First-principles data

Crystal & Space group & System & Theory & Remark & Substitutional energy [eV] \\
\hline
CsCl-type RuSi & Pm-3m & Ga atom occupying a Si lattice site, substituted fraction x = 1/16 & PW91 & doubtful: it includes the strain energy of another functional's geometry & 0.33 \\
SnGe4Se2Te3 & Cm & P substituting for Se (site 2 of 2), 1 in 6 & DFT (PBE) & doubtful: it includes the strain energy of another functional's geometry & 0.93 \\
sulvanite Cu3NbS4 & P-43m & Ti atom occupying a Nb lattice site, substituted fraction x = 1/4 & r2SCAN+SOC & - & -0.22 \\
HfZrTiN3 & C2 & C substituting for N (site 2 of 3), 1 in 15 & r2SCAN meta-GGA & - & 1.37 \\
AgCuAl2O4 & P-6m2 & H atom occupying an O lattice site (next to 3 Al and 1 Cu), substituted fraction x = 1/16 & SevenNet-0 (machine-learned potential) & - & 3.99 \\
Ga2AsSb & Pmm2 & Ge atom occupying an As lattice site (site 1 of 2), substituted fraction x = 1/6 & DFT (PBE) & - & 0.92 \\
Hf4TaS6Te4 & P-3m1 & Cl atom occupying a Te lattice site (site 2 of 2), substituted fraction x = 1/16 & r2SCAN+D3(BJ) & - & -1.33 \\
ZrNb3C4 & R-3m & Sc atom occupying a Nb lattice site (site 2 of 2), substituted fraction x = 1/12 & PET-MAD-S 1.6 (machine-learned potential) & - & -0.60 \\
GeSi5N8 & I-4 & O atom occupying a N lattice site (next to 1 Ge and 2 Si), substituted fraction x = 1/16 & MS2 & doubtful: it includes the strain energy of another functional's geometry & -0.04 \\
Si3CSn2 & P3m1 & Bi atom occupying a Si lattice site (next to 1 Si and 3 Sn), substituted fraction x = 1/12 & r2SCAN meta-GGA & - & 1.69 \\
Mg2ZnO3 & P-3m1 & Cu atom occupying a Zn lattice site, substituted fraction x = 1/6 & PET-OMat-S (machine-learned potential) & - & 2.13 \\
Ge3Si7 & Cm & As substituting for Si (site 5 of 7), 1 in 21 & DFT (PBEsol) & - & 0.53 \\
TiPtSe4 & P-3m1 & As atom occupying a Se lattice site (next to 3 Ti), substituted fraction x = 1/16 & rev-vdW-DF2 & doubtful: it includes the strain energy of another functional's geometry & 1.29 \\
GeBi2Sb2Te7 & P3m1 & S atom occupying a Te lattice site (site 5 of 7), substituted fraction x = 1/21 & r2SCAN+rVV10 & doubtful: it includes the strain energy of another functional's geometry & -0.12 \\
InPS4 & I-4 & Ge atom occupying a P lattice site, substituted fraction x = 1/5 & DFT-LDA & - & 1.18 \\
SnGe3SSe3 & Pm & Br atom occupying a Se lattice site (next to 2 Ge and 1 Sn), substituted fraction x = 1/12 & r2SCAN+rVV10 & doubtful: it includes the strain energy of another functional's geometry & 0.46 \\
K3Ta2NbO9 & P4/mmm & Cl atom occupying an O lattice site (site 2 of 4), substituted fraction x = 1/36 & SevenNet-0 (machine-learned potential) & - & 2.68 \\
Al5P3As2 & I-4m2 & Si atom occupying an Al lattice site (next to 4 As), substituted fraction x = 1/25 & r2SCAN+D3(BJ) & - & 2.00 \\
WMoTe4 & P-6m2 & Al atom occupying a Mo lattice site, substituted fraction x = 1/4 & PET-OMat-S (machine-learned potential) & doubtful: it includes the strain energy of another functional's geometry & 1.89 \\
Mo4SeS3Te4 & - & W atom occupying a Mo lattice site (next to 2 S, 1 Se and 3 Te) in a sheet, substituted fraction x = 1/16 & DFT-LDA & doubtful: it includes the strain energy of another functional's geometry & 0.52 \\
GeBi2Te4 & R-3m & Br atom occupying a Te lattice site (3-fold site), substituted fraction x = 1/16 & LAK & doubtful: it includes the strain energy of another functional's geometry & -0.38 \\
ThCoSn & P-62m & Al atom occupying a Sn lattice site, substituted fraction x = 1/9 & r2SCAN meta-GGA & - & -0.03 \\
Al3PAs2 & Cm & Mg atom occupying an Al lattice site (site 2 of 6), substituted fraction x = 1/18 & r2SCAN meta-GGA & - & 1.07 \\
In3Ga2AlAs6 & P3m1 & Te atom occupying an As lattice site (site 6 of 6), substituted fraction x = 1/18 & DFT-LDA & doubtful: it includes the strain energy of another functional's geometry & 0.57 \\